First-principles data

| Crystal | Symmetry | Case | Theory | Result |
|---|---|---|---|---|
| C8H6N2O2Te4 | P-1 | at 1.5 GPa | rev-vdW-DF2 | density of states within about 0.4 eV of the Fermi level 0.077 states/eV per atom |
| Ni<sub>3</sub>GaVSe<sub>8</sub> | R3m, #160 | lattice fixed to that of Mn<sub>3</sub>GaVSe<sub>8</sub> | r2SCAN | density of states within about 0.4 eV of the Fermi level 0.533 states/eV per atom |
| GaAl<sub>6</sub>N<sub>4</sub>As<sub>3</sub> | R3m, #160 | - | PBEsol | density of states within about 0.4 eV of the Fermi level 0.193 states/eV per atom |
| CdGeTeO<sub>6</sub> | P-31m, #162 | (0001) plane strained biaxially by -0.5% | rev-vdW-DF2 | density of states within about 0.4 eV of the Fermi level 0.582 states/eV per atom; energy relative to the unstrained cell 0.723 meV/atom; mean in-plane stress, positive in tension -1.544 GPa |
| Fe<sub>13</sub>Ge<sub>3</sub> | Pm-3m, #221 | -0.75% [110] uniaxial strain | HSE06 | density of states within about 0.4 eV of the Fermi level 0.330 states/eV per atom; spin polarisation near the Fermi level -29.51 %; largest spin moment on one atom 3.101 μB |
| MgAgHg<sub>2</sub>Te<sub>4</sub> | Ama2, #40 | - | vdW-DF-cx | density of states within about 0.4 eV of the Fermi level 0.467 states/eV per atom |
| MoRu12 | Im-3 | +1.5% biaxial strain in the (001) plane, other dimensions held | r2SCAN | density of states within about 0.4 eV of the Fermi level 1.117 states/eV per atom; energy relative to the unstrained cell 12.83 meV/atom; mean in-plane stress, positive in tension 9.545 GPa |
| Hf3TiSe8 | R-3m | at 4.5 GPa | rev-vdW-DF2 | density of states within about 0.4 eV of the Fermi level 0.210 states/eV per atom |
| NbCo<sub>3</sub>NiAg | R3m, #160 | - | HSE06 | density of states within about 0.4 eV of the Fermi level 0.495 states/eV per atom; spin polarisation near the Fermi level -36.70 %; largest spin moment on one atom 1.939 μB |
| HfFe<sub>2</sub>Pd<sub>9</sub> | P4/mmm, #123 | - | HSE12s | density of states within about 0.4 eV of the Fermi level 0.300 states/eV per atom; spin polarisation near the Fermi level -18.87 %; largest spin moment on one atom 4.073 μB |
| Zr<sub>2</sub>Ti<sub>5</sub>C<sub>3</sub>N<sub>4</sub> | R3m, #160 | (0001) plane strained biaxially by +1.2% | PBEsol | density of states within about 0.4 eV of the Fermi level 0.317 states/eV per atom; energy relative to the unstrained cell 4.746 meV/atom; mean in-plane stress, positive in tension 6.183 GPa |
| SnMoS4 | Pmma | +0.8% biaxial strain in the (010) plane | optB88-vdW | density of states within about 0.4 eV of the Fermi level 0.359 states/eV per atom |
| ZrCoGe | Pnma, #62 | (001) plane strained biaxially by +0.5% | HSE06 | density of states within about 0.4 eV of the Fermi level 0.458 states/eV per atom; energy relative to the unstrained cell 0.639 meV/atom; mean in-plane stress, positive in tension 1.418 GPa |
| Zr<sub>4</sub>C<sub>2</sub>NO | Cmmm, #65 | - | BEEF-vdW | density of states within about 0.4 eV of the Fermi level 0.290 states/eV per atom |
| TiMoIrO<sub>9</sub> | P4mm, #99 | - | r2SCAN+rVV10 | density of states within about 0.4 eV of the Fermi level 0.280 states/eV per atom; spin polarisation near the Fermi level 52.25 %; largest spin moment on one atom 0.565 μB |
| Lu<sub>4</sub>Sb<sub>2</sub>BiAs | R-3m, #166 | R-3m-ordered, unlike-pair fraction 40% | PBEsol | density of states within about 0.4 eV of the Fermi level 0.182 states/eV per atom |